{"compound": "CsRbS", "space_group": "F-43m", "method": "r2SCAN", "m_e* [m_e]": 0.36}
{"compound": "rhombohedral Pb3Zn2Se5", "space_group": "No. 160", "method": "optB88-vdW", "m_e* [m_e]": 0.18}
{"compound": "monoclinic CaAu2GeS2Se2", "space_group": "No. 5", "method": "r2SCAN+D3(BJ)", "m_e* [m_e]": 0.33}
{"compound": "rhombohedral BeCd2ZnTe4", "space_group": "No. 160", "method": "PBEsol", "m_e* [m_e]": 0.10}
{"compound": "tetragonal CsCaTlF4", "space_group": "No. 107", "method": "PBEsol", "m_e* [m_e]": 0.76}
{"compound": "orthorhombic ordered FrAuSe0.25S0.75", "space_group": "No. 44", "method": "r2SCAN+rVV10", "m_e* [m_e]": 0.36}
{"compound": "tetragonal Cs5AuO2Te", "space_group": "No. 123", "method": "PBEsol", "remark": "doubtful", "m_e* [m_e]": 0.57}
{"compound": "monoclinic ordered K2PtSTe0.5Se0.5", "space_group": "No. 8", "method": "r2SCAN", "remark": "doubtful", "m_e* [m_e]": 0.55}
{"compound": "cubic GaAsO4", "space_group": "No. 216", "method": "PBEsol", "m_e* [m_e]": 0.33}
{"compound": "rhombohedral PbCd5Se6", "space_group": "No. 146", "method": "mBJ", "m_e* [m_e]": 0.27}
{"compound": "LiPbAs", "space_group": "P4/nmm", "method": "r2SCAN", "m_e* [m_e]": 0.16}
{"compound": "monoclinic Rb2BaSn2Te4", "space_group": "No. 12", "method": "LDA", "m_e* [m_e]": 0.23}